DFT results

gaseous Si(iPr)4, name: tetraisopropylsilane | ωB97M-V without VV10//ωB97X-D3(BJ) | dipole moment: 0.00 D
gaseous BMe2(iPr) | PBE0-D3(BJ) | dipole moment: 0.09 D | HOMO energy: -7.80 eV | calculated HOMO-LUMO gap: 7.53 eV | zero-point energy: 446.9 kJ/mol | standard entropy at 298 K: 387 J/(mol K) | harmonic wavenumber of the strongest infrared band: 1327 cm-1
gaseous GeOCl, name: chlorooxogermanium | ωB97M-V without VV10//ωB97X-D3(BJ) | dipole moment: 2.61 D
single gas-phase pair of neutral Ti and Kr atoms, μ < 0 if Kr is δ−, lowest-energy electronic solution found | scalar-relativistic r²SCAN | dipole moment (2 Å apart): 1.97 D | dipole moment (2.2 Å apart): 2.26 D | dipole moment (2.4 Å apart): 2.25 D | dipole moment (2.6 Å apart): 2.05 D | dipole moment (2.8 Å apart): 1.73 D | dipole moment (3 Å apart): 1.37 D